Computed values

Q: What does PBEsol on r²SCAN+rVV10 geometries give for the Pt(111)/Pca2_1-Hf0.5Zr0.5O2(111)/Pt(111) junction in short circuit (6 cation planes thick, ordered alloy, fcc Pt strained to fit the film, abrupt single-domain model, polarization counted from cubic fluorite, with Nb in place of all the outermost cations and 1/2 O added for each outermost cation at its top interface) (remark: not checked against measurements; an electrode reconstructed)?
A: The ΔE (Pup state minus P_down state) is 0.08 J/m^2.